With PBEsol, we obtain for La4NiO8 (Cmmm) (-0.5% uniaxial strain along [001]) a V/N of 13.4 Å3/atom.
With SevenNet-l3i5 (machine-learned potential), we obtain for orthorhombic FeNi2PtSi5 (Imm2) a V/N of 13.7 Å3/atom.
Calculations on cubic Hg3Sb4Sc2 (P-43m) with PET-MAD-S 1.6 (machine-learned potential) yield a V/N of 32.4 Å3/atom.
Calculations on CoPtCu5 (Cm) (+2% biaxial strain in the (001) plane) with PBEsol yield a V/N of 12.1 Å3/atom.